Computed values

We ran r²SCAN+rVV10 on an unsupported (001) nanosheet comprising 6 cationic layers of antipolar Pbca-ZrO2 (indexed with a = 10.1 Å, b = 5.3 Å, c = 5.1 Å, 2 × (O → NH) per 53 Å² on each surface) (remark: not checked against measurements) and found that its mean d(M–NH2) for surface NH2 bonded to 2 cations is 2.26 angstrom, its average net charge from Bader analysis of surface NH2 attached to 2 metal centers is -0.60 e, its ⟨M–O⟩ bond length of 2-coordinated surface O atoms is 2.01 angstrom, its avg. Bader charge of surface O (CN = 2) is -1.25 e, its ⟨M–O⟩ bond length of 3-coordinated surface O atoms is 2.16 angstrom and its avg. Bader charge of surface O (CN = 3) is -1.35 e.